| Crystal | System | Functional | Remark | E_B(Hf 4f7/2) (adsorbate-free surface E_vac = 0, calibrated to one experimental line) [eV] |
|---|---|---|---|---|
| hydroxylated monoclinic HfO2(-111), with 2.3 terminal OH and 2.3 bridging OH per nm² | surface Hf atom (bonded to 7 O; 1.5 Å below the adsorbate-free surface's top heavy atom) beside intact adsorbed SF6, coverage 0.76 per nm² | PBEsol ΔSCF on r²SCAN+rVV10 geometries | its lab check passed, but had no case like this; its calibration, in a metal, may not carry over; less sure for a transition metal in a compound | 21.27 |